Simulation summary

Pd5NiTe6 (P-3m1), -2.25% uniaxial strain along [0001] by PBE => volume 21.3 Å³ per atom